{"compound": "GeSi7", "space_group": "#215", "method": "DFT (r2SCAN)", "average static dielectric constant": 12.0, "average polar optical phonon energy ħω_po [meV]": 30, "average phonon energy ⟨ħω⟩ [meV]": 39}
{"compound": "Y6WO12", "space_group": "#148", "method": "DFT (r2SCAN)", "average static dielectric constant": 21.2, "average polar optical phonon energy ħω_po [meV]": 71, "average phonon energy ⟨ħω⟩ [meV]": 42}
{"compound": "Ga8SbAs7", "space_group": "#216", "method": "DFT (r2SCAN)", "average static dielectric constant": 14.4, "average polar optical phonon energy ħω_po [meV]": 34, "average phonon energy ⟨ħω⟩ [meV]": 22}
{"compound": "Cd7ZnTe8", "space_group": "F-43m", "method": "DFT (r2SCAN)", "average static dielectric constant": 10.5, "average polar optical phonon energy ħω_po [meV]": 21, "average phonon energy ⟨ħω⟩ [meV]": 13}